Computed values

Q: What does r²SCAN give for a Zn atom (neighbours O at 1.96, 1.97, 1.97 and 2.00 Å; nearest metal Ga at 2.76 Å) in amorphous InGaZnO4 of low density (5.24 g/cm³) (defect-free, quenched sample 2) (remark: not checked against measurements; a learned potential made the glass)?
A: The Zn 1s binding energy shift without final-state effects, relative to the Zn average in the defect-free film is 0.09 eV.